Computed values

1. bare β-Si₃N₄ (0001) surface, N atom (in C9H24HfN3; bonded to 2 C and Hf, and to Si of the surface; N-C 1.45 to 1.49 Å, N-Hf 2.28 Å, N-surface Si 1.81 Å) of the adsorbed product of the step Hf(NEtMe)4 → Hf(NEtMe)3* + NEtMe*, surface coverage 0.67 nm⁻²: HSE06 ΔSCF on r²SCAN+rVV10 geometries (remark: not checked against measurements; the surface is metastable, as it has a lower form; the product may have lower forms) N 1s BE shift with respect to N attached to 2 C and one Hf in gas-phase tetrakis(ethylmethylamino)hafnium 2.78 eV